monoclinic MgIn in C2/m was studied in MS0 (remark: doubtful), where its Fermi-surface average of vF equals 11.63 10⁵ m/s.

Within DFT (r2SCAN), L12 Fe3Pt in Pm-3m (+1.5% uniaxial strain parallel to [110]) is found to have a Fermi-surface average of vF of 3.970 10⁵ m/s, an electron spin polarization in an energy window around EF of -65.59 %, a maximum site-projected spin moment of 3.068 μB and a tension-positive uniaxial stress of -5.210 GPa. In experiments on unstrained Fe3Pt (ordered fcc, Pm-3m), the ordered moment is 2.7 μB (for Fe).

B2 MnPd in Pm-3m (-3% biaxial strain in the (111) plane) was studied in DFT (PBEsol) (remark: not the ground state; doubtful), where its Fermi-surface average of vF equals 4.764 10⁵ m/s.

tetragonal neptunium in P4/nmm ((001) biaxial strain, ε∥ = +3%, ε⊥ = 0) was studied in revTPSS (remark: doubtful), where its Fermi-surface average of vF equals 1.804 10⁵ m/s.

monoclinic Ru2CuAl in P2/m was studied in OFR2 (remark: doubtful), where its Fermi-surface average of vF equals 2.889 10⁵ m/s.

Within DFT (PBEsol), full-Heusler FeCo2Ge (under biaxial strain of -1% in the (110) plane) is found to have a Fermi-surface average of vF of 2.157 10⁵ m/s, an electron spin polarization in an energy window around EF of -67.14 %, a maximum site-projected spin moment of 2.778 μB, an energy relative to the unstrained structure of 2.908 meV atom⁻¹ and an average in-plane stress (σxx + σyy)/2 (tensile > 0) of -3.885 GPa.

Within hybrid DFT (HSE06), L10 AuCu (remark: doubtful) is found to have a Fermi-surface average of vF of 11.04 10⁵ m/s.

hcp cadmium metal in P63/mmc (under 3 GPa pressure) was studied in DFT (PBEsol) (remark: doubtful), where its Fermi-surface average of vF equals 12.35 10⁵ m/s.

3R-niobium disulphide was studied in r2SCAN+rVV10, where its Fermi-surface average of vF equals 2.210 10⁵ m/s.

Within revTPSS, monoclinic ordered Sn0.5Ge0.5 in C2/m (under biaxial strain of -2.4% in the (010) plane) (remark: doubtful) is found to have a Fermi-surface average of vF of 9.188 10⁵ m/s.

Pd2CuGa in P4/mmm (-1.6% biaxial strain in the (001) plane) was studied in SCAN (remark: doubtful), where its Fermi-surface average of vF equals 5.926 10⁵ m/s.

cubic IrCo3 in Pm-3m was studied in DFT (LDA), where its Fermi-surface average of vF equals 3.051 10⁵ m/s and its maximum site-projected spin moment equals 0.871 μB.

Within DFT (r2SCAN), tetragonal VAu in P4/mmm (-3% uniaxial strain parallel to [001]) is found to have a Fermi-surface average of vF of 3.432 10⁵ m/s.

Within rev-vdW-DF2, trigonal RuIr in P-3m1 (under biaxial strain of -2% in the (0001) plane) is found to have a Fermi-surface average of vF of 5.266 10⁵ m/s.

Within hybrid DFT (HSE06), tetragonal Pd2CuIn in P4/mmm ((110) biaxial strain, ε∥ = +2%, ε⊥ = 0) (remark: doubtful) is found to have a Fermi-surface average of vF of 6.802 10⁵ m/s.

Within DFT (LDA), B2 IrAl (remark: doubtful) is found to have a Fermi-surface average of vF of 4.280 10⁵ m/s.